DFT results

Crystal, Symmetry, Case, Method, Remark, Result
"GaAlAs2:Mg (P-4m2, [Mg] = 6.8×10²⁰ cm⁻³, 6.25% of Ga sites)", -, "ordered alloy, periodic array of neutral dopants, at the undoped r2SCAN lattice, no spin-orbit coupling", TASK on r2SCAN geometries, not checked against measurements, "M_rms·V_cell for dopant scattering of holes (q = 0.55 Å⁻¹, states 0.21 eV from E_v) 9 eV Å³"
"SiH2Cl2* → SiH2Cl* + Cl* step on a RhSi(011) surface (MnP type, b < a < c) terminated by Si and precovered with 12.6 Si atoms per nm²", -, 1.58 nm² cell, r2SCAN+rVV10//rev-vdW-DF2, the same calculation in rev-vdW-DF2 missed its lab check on clean surfaces' barriers; the search may have missed a lower arrangement of the layer, transition-state energy relative to the adsorbed reactant 0.62 eV; TS energy vs. gas-phase reactant 0.20 eV
ethanol on bare InAs(110), -, "coverage 0.64 per nm², intact", rev-vdW-DF2//r2SCAN+rVV10, the same calculation in r2SCAN+rVV10 missed its lab check, "electronic adsorption energy ΔE_ads, exothermic negative -0.82 eV"
Si(100)-(2×1)-H phase with all dimers doubly occupied as H–Si–Si–H, -, "band of the bend of CH bonded to two C (the 3rd highest in wavenumber of 9 such; 2 modes per cell) at the reacting site after the step Si-H* + SiPh(OMe)3 → Si-SiPh(OMe)2* + MeOH, 1.2 nm² cell", rev-vdW-DF2, not checked against measurements; the product may have lower forms, IR intensity per cell with the field normal to the surface 0.2 km/mol
amorphous In-Ga oxide (In:Ga = 1:2), -, "defect-free, quenched sample 7", LAK ΔSCF on r2SCAN geometries, such values missed their lab check; a learned potential made the glass, "mean O 1s − In 3d core-level binding energy difference minus that of crystalline In2O3 0.33 eV; Δ[E_B(O 1s) − E_B(Ga 2p)] (mean binding energies, relative to crystalline β-Ga2O3) -0.10 eV"
"hydrogen-terminated Si0.5Ge0.5 (100)-(2×1) with singly capped dimer atoms, modified by adding 4.9 × 10¹⁴ cm⁻² of HF", -, "recoil ejection of SiF3 from the surface, kick along the outward normal to the group SiF3 as a whole, which has 1 Si-Ge bond to the surface and whose Si lies 1.44 Å below the highest atom, 1.22 nm² cell at 0 K, one trajectory after a recoil of 4.797 eV, the departing fragment being the kicked atoms with any ligands that hung on them, less any that have broken away", r2SCAN molecular dynamics, "may be off, as the trajectory didn't conserve energy well", upward displacement of the departing fragment at t = 16.3 fs 0.53 Å; upward displacement of the departing fragment at t = 31.3 fs 1.00 Å; upward displacement of the departing fragment at t = 49.3 fs 1.52 Å; upward displacement of the departing fragment at t = 68.8 fs 2.02 Å; upward displacement of the departing fragment at t = 92.8 fs 2.53 Å; upward displacement of the departing fragment at t = 124.3 fs 3.02 Å
hexagonal La2O3, P-3m1, "Sb on La's site, net spin 1 μB at charge -1 and 0 μB at charge -2, in a metastable form at charge -2", HISS, one charge is never the lowest (negative U); such values missed their lab check, "lattice relaxation energy in charge state -1, starting from the relaxed structure of charge state -2 1.24 eV; Huang–Rhys factor in charge state -1, starting from the geometry of charge state -2 45; effective phonon energy at charge -1, -1/-2 configuration coordinate 23 meV; lattice relaxation energy in charge state -2, starting from the relaxed structure of charge state -1 1.39 eV; Huang–Rhys factor in charge state -2, starting from the geometry of charge state -1 47; effective phonon energy at charge -2, -1/-2 configuration coordinate 26 meV"
In-Ga-O in the amorphous phase (In:Ga at. ratio 2:1), -, "O atom (bonded to 3 In and 1 Ga at 1.93 to 2.26 Å), defect-free, quenched sample 4", r2SCAN with semicore states, such values missed their lab check; a learned potential made the glass, nuclear quadrupole coupling constant C_Q of ¹⁷O -2.30 MHz
SiO2/4H-SiC(1-100) stack, -, O atom (bonded to 3 Si at 1.75 to 1.80 Å; 4.4 Å from the defect's centre; 2.8 Å into the amorphous SiO2 from the interface) at an O vacancy (charge +2; 5.4 Å into the amorphous SiO2 from the interface) in a stack, PBEsol ΔSCF on HSE06 geometries, atoms' shifts narrowly missed their lab check; one small model of the interface, "ΔE_B(O 1s) referenced to the average line position inside the a-SiO2 layer without the defect 2.75 eV; O 1s ΔBE (initial-state part, ref. mean BE inside a-SiO2 without the defect) 3.24 eV; final-state relaxation component of the oxygen 1s photoemission shift from the average line inside the amorphous SiO2 before the defect is introduced -0.49 eV"
the gas-phase dissociative ionization e⁻ + NiF(iPr-amd) → NiF + iPr-amd⁺ (rearranged) + 2 e⁻, -, "iPr-amd: N,N'-diisopropylacetamidinato", PBE0-D3(BJ)//ωB97X-D3(BJ), not checked against measurements, minimum energy thermochemically required for the reaction at 0 K 9.56 eV
bimolecular gas-phase insertion step SiF2 + Ta(CH3)3Cl2 → Ta(SiF2CH3)(CH3)2Cl2, -, -, ωB97M-V//ωB97X-D3(BJ), this method missed its lab check on transition metals' reaction enthalpies, Δ_rH(298 K) -131.7 kJ mol⁻¹; Gibbs free energy of reaction at 100 °C and 1 bar -70.6 kJ mol⁻¹; Gibbs free energy of reaction at 200 °C and 1 bar -54.2 kJ mol⁻¹; Gibbs free energy of reaction at 300 °C and 1 bar -38.0 kJ mol⁻¹; Gibbs free energy of reaction at 400 °C and 1 bar -22.0 kJ mol⁻¹
"(2×1)-O on W(110), 0.5 ML, threefold hollow adsorption", -, "band of the W-O stretch of O bonded to Hf and three W (mixed with the Hf-O stretch of O bonded to Hf and three W; Hf-O stretch of O bonded to Hf and two W; the highest in wavenumber of 3 such; one mode per cell) at the reacting site after the step HfCl4 → HfCl3* + Cl*, 1.1 nm² cell", PBEsol, not checked against measurements; the product may have lower forms, IR intensity per cell with the field normal to the surface 0.4 km/mol